Simulation summary

| compound | system | method | remark | mean F-C ICOHP (added F bonded to 1 C) [eV] | mean F-C bond order ICOBI (added F bonded to 1 C) |
|---|---|---|---|---|---|
| initially bare diamond(100), with symmetric dimers (2×1), after adsorbing 11.9 HF per nm² | surface area of 1.01 nm² per cell | r2SCAN+rVV10 | from a provisional projection; r2SCAN+rVV10's magnetism here may be an artefact | -11.69 | 0.86 |